## TaNiAl2 (space group P4/mmm), (110) surface, 6.0 Å film
HSE03+SOC results
work function φ: 4.52 eV

## iron palladium aluminum boride Fe$_{2}$PdAl$_{2}$B$_{2}$ (space group #65), (1 0 0) slab, 5.8 Å thick
GGA-PBEsol results
work function φ: 4.49 eV